Simulation summary

r2SCAN meta-GGA gives an interstitial H atom (H_i) in W2C [P-31m, trigonal] (energetically preferred site, H with 6 W and 2 C neighbors) a ħω_min of the three H normal modes (frozen host) of 40 meV, a ħω_2 of H in the frozen host (ω1 ≤ ω2 ≤ ω3) of 40 meV and a highest vibrational mode energy ħω of H (host atoms fixed) of 131 meV.

LAK + Boltzmann transport with a constant mean free path predicts that δ′-NbN [P6_3/mmc, hexagonal] (DFT-r2SCAN optimised crystal structure) (remark: the same calculation in r2SCAN missed its lab check) has an apparent carrier concentration from the magnitude of the mean Hall coefficient at 295 K of 1.07 ×10²² cm⁻³ and a carrier Hall mobility normalised to a mean free path of 1 nm at 295 K of 2.11 cm²/(V s).

r2SCAN meta-GGA gives an H atom (of a hydroxyl; nearest O at 0.985 and 1.66 Å; its O has Zn at 2.02 Å (which has 5 O), In at 2.29 Å (5 O), In at 2.34 Å (4 O)) at interstitial H (charge -1; as a hydroxyl; nearest metals Zn at 2.4 Å, In at 2.5 Å, In at 2.5 Å, In at 2.6 Å and In at 2.9 Å) in a-InGaZnO (In:Ga:Zn = 2:3:1) (remark: such values missed their lab check, which had only other elements; a learned potential made the glass; metals trap two of the electrons, and in HSE06 such forms are almost never as stable as charge +1; includes a lasting rearrangement of the glass) a ²H C_Q of 0.221 MHz and a η (EFG) of 0.01.

PBEsol + Landauer transport predicts that the Σ9(5 5 11)/(1 1 13)[1-10] asymmetric tilt GB in fcc Cu (remark: the same calculation in r2SCAN missed its lab check; may depend on the cell's size) has an AR of 0.124 fΩ m², a mean electron reflectivity seen from the (5 5 11) grain of 12.8 %, a mean electron reflectivity seen from the (1 1 13) grain of 11.6 % and a specific Landauer conductance (per unit area) of 0.9875 ×10¹⁵ S/m².

harmonic transition-state theory on rev-vdW-DF2 gives the ligand dissociation step Al(N(CH3)2)I2_ads → AlI2_ads + N(CH3)2_ads on the Al-terminated Al3Ti(110) slab (remark: this method missed its lab check on barriers) a log10(kf/s⁻¹) at 200 °C of 4.8, a log10(kf/s⁻¹) at 300 °C of 6.4, a log10(kf/s⁻¹) at 400 °C of 7.4, a base-10 logarithm of the per-site reverse rate constant in s⁻¹ at 300 °C and unit coverages of 7.5 and a common logarithm of the reaction probability per molecule striking the surface from the gas at 300 °C of 0.0.

RPBE//rev-vdW-DF2 gives SiH3 on Si-terminated RhSi(011) in the MnP structure, indexed with b < a < c (remark: the same calculation in rev-vdW-DF2 missed its lab check; some starts fell apart, so it may be short-lived) a formation energy referenced to gas-phase SiH4 and H2 of -0.59 eV.

r2SCAN on r2SCAN+rVV10 geometries predicts that Sc_Ga at the 180° (21-30) domain wall in wurtzite GaN (array of kinks spaced 2.5 cells apart on an IDB*, wall moves as the kinks move, defect of charge 0, wall area 87 Å²/defect) (remark: not checked against measurements) has a barrier to the wall stepping through the defect in the more favourable direction of 0.940 eV, an energy barrier for the domain wall to step through the defect in the harder direction of 0.946 eV, an overall barrier to wall passage through the defect, lower-barrier direction of 1.252 eV, a maximum cumulative energy rise as the domain wall passes the defect, harder direction of 1.284 eV and an intrinsic domain-wall motion barrier (no defect) for the same wall area of 1.135 eV.

r2SCAN on r2SCAN+rVV10 geometries gives reacted H2O (split into OH (on Ta) and H (on Ta)) on clean Ta(110) (surface coverage 0.81 nm⁻²) (remark: other products may be lower) a work function with the adsorbate present of 4.47 eV.